Calculated properties

Formula; System; Functional; Remark; Result
SiO₂(101) (α-cristobalite, 4.9 single silanols/nm²); "band of the Si-O stretch of OH bonded to Si (mixed with the motion of the slab's own bonds; bend of CH bonded to two C and Ir; one mode per cell) at the reacting site after the step O-H* + Ir(MeCp)(chd) → O-Ir(chd)* + MeCpH (chd = 1,3-cyclohexadiene), 1.6 nm² cell"; r2SCAN+rVV10; "not checked against measurements; the product may have lower forms"; infrared band strength per cell for out-of-plane polarisation 2.5 km/mol
β-Si₃N₄(0001) covered with NH₂ (6.0 nm⁻²) and NH (6.0 nm⁻²); band of the symmetric N-H stretch of weakly hydrogen-bonded NH2 bonded to Hf and Si (one mode per cell) at the reacting site before the step N-Hf(NH2)(NEtMe)2* + NH3 → N-Hf(NH2)2(NEtMe)* + HNEtMe (earlier: Hf(NEtMe)4 binds at N-H and loses NEtMe as HNEtMe, then NH3 replaces the grafted group's NEtMe with NH2, releasing HNEtMe), 1.5 nm² cell; PBEsol; "not checked against measurements; rough, from few k-points"; total in-plane IR intensity per cell (both components added) 33 km/mol
Ru(0001), with a quarter layer of O in hcp hollows (2×2); band of the Pt-C stretch of CH3 bonded to Pt (one mode per cell) at the reacting site after the step Pt(MeCp)Me3 → Pt(MeCp)Me2* + Me*, 1.0 nm² cell; rev-vdW-DF2; "not checked against measurements; the product may have lower forms"; infrared band strength per cell for out-of-plane polarisation 0.8 km/mol
2×1-reconstructed (100) face of silicon with one hydrogen atom chemisorbed on every dimer atom; "band of the rock of CH2 bonded to C and N (mixed with the rock of CH3 bonded to C; 3 modes per cell) at the reacting site after the step Si-H* + Hf(NEtMe)4 → Si-Hf(NEtMe)3* + HNEtMe, 1.2 nm² cell"; r2SCAN+rVV10; "not checked against measurements; the product may have lower forms"; infrared band strength per cell for out-of-plane polarisation 0.2 km/mol